{"compound": "GaZn4Ag", "space_group": "C2/c", "method": "r2SCAN", "bandwidth of hyperbolic dispersion [eV]": 0.00, "avg. Im ε_inter for λ from 800 to 2500 nm": 70}
{"compound": "Ru2SeS3", "space_group": "P21", "method": "r2SCAN", "principal component of the electric field gradient at the selenium site [×10²¹ V/m²]": 34.4, "EFG asymmetry parameter η at the Se site": 0.01}
{"compound": "Sc4Au3LaO12", "space_group": "Im-3", "method": "GW (G0W0@r2SCAN)", "calculated direct band gap [eV]": 3.93, "Z factor at the valence band edge": 0.76, "quasiparticle renormalization factor Z at the CBM": 0.78, "calculated band-gap energy (incl. SOC) [eV]": 3.77, "calculated minimum direct band gap with spin-orbit coupling [eV]": 3.94}
{"compound": "arsenopyrite-type IrN2", "method": "r2SCAN", "elastic constant C44 [GPa]": 156, "elastic constant C55 [GPa]": 206, "elastic constant C66 [GPa]": 176, "elastic constant C15 [GPa]": 16.6, "elastic constant C25 [GPa]": -29.7, "elastic constant C35 [GPa]": -73.3}